Within AM05, ordered Zr0.5Ti0.5PdSi (R3m) (ε_biax = +1.6% in the (11-20) plane) is found to have a hole eff. mass (directional harmonic avg.) of 0.733 m_e.
C13H9BrN2O2Te (P21/c) was studied in HISS+SOC (remark: doubtful), where its hole eff. mass (directional harmonic avg.) equals 5.675 m_e.
Within r2SCAN meta-GGA, Rb2Sn2AsBi (P3m1) (remark: doubtful: the gap is so narrow that the bands may be inverted) is found to have a hole eff. mass (directional harmonic avg.) of 0.195 m_e.
Bi2CuAgO4 (P-6m2) was studied in GGA-PBEsol, where its hole eff. mass (directional harmonic avg.) equals 1.588 m_e, its GH equals 18.25 GPa, its E_Hill equals 51.70 GPa, its elastic stiffness c11 equals 130.2 GPa and its elastic stiffness c12 equals 67.70 GPa.
Within GFN1-xTB (tight binding), ordered Mo0.5W0.5S1.75Te0.25 (P3m1) (-0.8% [11-20] uniaxial strain) is found to have a hole eff. mass (directional harmonic avg.) of 0.732 m_e.
Sr6TeS4Se (C2/m) (at 1 GPa) was studied in SCAN+rVV10, where its hole eff. mass (directional harmonic avg.) equals 0.532 m_e.
C7H5N (Pc) was studied in rVV10 (remark: doubtful), where its hole eff. mass (directional harmonic avg.) equals 7.691 m_e.
PbZn5Te6 (P3m1) was studied in r2SCAN meta-GGA, where its hole eff. mass (directional harmonic avg.) equals 0.352 m_e.